1. Ag3Ca (#139): DFT-PBE density of states within about 0.2 eV of the Fermi level 0.423 states/eV per atom, mean Fermi velocity 7.766 10⁵ m/s